With r2SCAN+SOC, we obtain for the (100) surface of Ba2SnBi2 (P4/mbm) (21.0 Å film) (remark: doubtful) a DOS within ~0.2 eV of E_F of 0.416 states/eV per atom.

Calculations on TaCs2F2Br4 (110) (C2/m) (18.3 Å film) with r2SCAN+rVV10+SOC yield a workfunction of 3.49 eV.